crystal; symmetry; system; method; remark; result; observed
iridium; -; film with its surfaces parallel to the (0001) planes, ~13 Å thick; TASK; -; D(E) averaged from about 0.2 eV below to about 0.2 eV above E_F 1.084 states/eV per atom; -
ordered AlAs0.4Sb0.6; Cm; neutral aluminum-site vacancy (V_Al) (site 2 of 5), 70-atom simulation cell, with respect to the elemental phases; r²SCAN; -; E_f 3.88 eV; -
InAsS3; Immm; -; HSE06; doubtful: two programs disagree under PBEsol; computed E_g 1.93 eV; -
LaPdGeP; P4/nmm; (100) surface plane, 10.4 Å thin film; r2SCAN+SOC; doubtful: it includes the strain energy of another functional's geometry; specific surface energy 1.23 J/m2; -
La5FeAg2; Pbam; (010) surface plane, 18.3 Å thin film; MS-PBEl; -; electron work function 2.84 eV; -
Fe3Pd5; Cmmm; -; EAM (force field); -; bulk modulus K 188 GPa; -
Ba2BiSb3; C2/m; -; r²SCAN; -; cell volume per atom 34.1 Å³/atom; -
potassium silver trifluoride; Pnma; (100) surface plane, 9.2 Å thin film; HISS; -; electron work function 6.80 eV; -
Ca2CdSb2; Cmc21; (100) surface, 9.2 Å film; r2SCAN+SOC; doubtful: it includes the strain energy of another functional's geometry; specific surface energy 0.81 J/m2; -
ScHf5C6; C2/m; (010) surface plane, 4.9 Å thin film; HSE12s; -; electron work function 3.91 eV; -
rhombohedral barium bismuth oxide; -; substitutional germanium impurity at the bismuth site (Ge_Bi) (site 2 of 2), 1 out of 6; GGA-PBEsol; -; substitution energy E_sub -1.45 eV; -
TaTcIrAl; F-43m; (110) surface, 8.7 Å film; r²SCAN; -; "average nearest-neighbour interatomic distance 2.605 Å; separation of the film's two opposite outermost atomic planes 6.756 Å; separation of the closest pair of atoms 2.565 Å"; -
permingeatite (Cu3SbSe4); -; substitutional rhenium impurity at the copper site (Re_Cu) (site 2 of 2), 1 out of 12; HSE06; -; D(E) averaged from about 0.4 eV below to about 0.4 eV above E_F 0.223 states/eV per atom; -
BaNiRuGe2; I-4m2; -; HSE06; -; D(E) averaged from about 0.2 eV below to about 0.2 eV above E_F 0.236 states/eV per atom; -
FePt5Zn4; P4/mmm; (110) surface plane, 4.0 Å thin film; HSE06; -; magnetic moment per atom 0.38 μB/atom; -
NaAuC2; P4/mmm; (110) surface plane, 13.1 Å thin film; LDA; -; specific surface energy 0.25 J/m2; -
Mg4Sc5Rh; P4/mmm; -; GGA-PBEsol; without LO-TO splitting; ω_max(Γ) 277 cm^-1; -
WAl5; P6322; substitutional barium impurity at the tungsten site (Ba_W), 1 out of 8; GGA-PBEsol; -; substitution energy E_sub 5.16 eV; -
monoclinic cobalt diantimonide; P21/c; -; PBEsol+DMFT; -; computed E_g 0.00 eV; band gap 0.17 eV (thermal gap)
3R-calcium digermanide; -; (11-20) surface plane, 9.9 Å thin film; r²SCAN; -; D(E) averaged from about 0.2 eV below to about 0.2 eV above E_F 0.522 states/eV per atom; -
Sc2TiZnN; P4/mmm; neutral scandium-site vacancy (V_Sc), 30-atom simulation cell, with respect to the elemental phases; MACE-MPA-0 (machine-learned potential); -; E_f 2.69 eV; -
Hg2ZnO3; Cmc21; -; MACE-MPA-0+D3(BJ) (machine-learned potential); -; bulk modulus K 105 GPa; -
Sb2SnSe5; P1; -; MS-B86bl; doubtful: it includes the strain energy of another functional's geometry; formation energy from the elements -0.19 eV per atom; -
Au2GeSb; Pmmn; -; rev-vdW-DF2; -; D(E) averaged from about 0.2 eV below to about 0.2 eV above E_F 0.414 states/eV per atom; -